Ag2V3S6Te [P-62m], +2.4% uniaxial strain along [1-100] / DFT (r2SCAN) / mean density of states in a window of roughly ±0.4 eV centred on EF 0.444 states/eV per atom / ΔE vs. the undeformed cell 3.997 meV per atom / uniaxial normal stress (compression negative) 3.102 GPa
PtMoS4 [#74] / DFT (PBEsol) / mean density of states in a window of roughly ±0.4 eV centred on EF 0.560 states/eV per atom
CaMg9Co2 [P6/mmm], -1.6% uniaxial strain along [1-100] / DFT (PBEsol) / mean density of states in a window of roughly ±0.4 eV centred on EF 0.702 states/eV per atom / ΔE vs. the undeformed cell 0.597 meV per atom / uniaxial normal stress (compression negative) -0.516 GPa
Mo3ReS8 [P-6m2], at 1.5 GPa / r2SCAN+D3(BJ) / mean density of states in a window of roughly ±0.4 eV centred on EF 0.248 states/eV per atom
NbBi2O6 [#61], external pressure of 5 GPa / r2SCAN+D3(BJ)-ATM+SOC / mean density of states in a window of roughly ±0.4 eV centred on EF 0.378 states/eV per atom
Pb2Ge5Si5 [#156] / DFT (PBE) / mean density of states in a window of roughly ±0.4 eV centred on EF 0.123 states/eV per atom
NiCdO4 [#74], external pressure of 9 GPa / DFT (LDA) / mean density of states in a window of roughly ±0.4 eV centred on EF 0.235 states/eV per atom
MnTe2 [Pa-3] / LDA (VWN) / mean density of states in a window of roughly ±0.4 eV centred on EF 0.920 states/eV per atom / spin polarisation near the Fermi level -37.23 % / maximum local spin moment 3.135 Bohr magnetons [expt.: ordered moment = 5 μB (cubic, for Mn, 4.2 K)]
Re2Se3Te [#31] / DFT (LDA) / mean density of states in a window of roughly ±0.4 eV centred on EF 0.754 states/eV per atom
WTi3Se2Te6 [#156], with the lattice vectors of WMo3Se2Te6 / rev-vdW-DF2 / mean density of states in a window of roughly ±0.4 eV centred on EF 0.718 states/eV per atom
TaNbC [#10] / DFT (r2SCAN) / mean density of states in a window of roughly ±0.4 eV centred on EF 0.316 states/eV per atom
Nb2Mo2SSe7 [#156], under uniaxial strain of +0.8% in the [1-100] direction / GFN1-xTB (tight binding) / mean density of states in a window of roughly ±0.4 eV centred on EF 0.520 states/eV per atom / ΔE vs. the undeformed cell 0.424 meV per atom / uniaxial normal stress (compression negative) 0.806 GPa
Ta2Nb3VN6 [P3m1], P3m1 order with 0% unlike pairs / PW91 / mean density of states in a window of roughly ±0.4 eV centred on EF 0.143 states/eV per atom
Ti2Mo2C3Si [#194] / DFT (LDA) / mean density of states in a window of roughly ±0.4 eV centred on EF 0.449 states/eV per atom
HfTi2C3 [#12], under uniaxial strain of -1% in the [100] direction / DFT (PBE) (remark: doubtful: the k-mesh, or the interpolation on it, may be too coarse) / mean density of states in a window of roughly ±0.4 eV centred on EF 0.162 states/eV per atom
HfMo5CN5 [#156], under biaxial strain of -1.5% in the (0001) plane / DFT (PBE) / mean density of states in a window of roughly ±0.4 eV centred on EF 0.405 states/eV per atom / ΔE vs. the undeformed cell 9.601 meV per atom / average in-plane stress (tensile positive) -9.912 GPa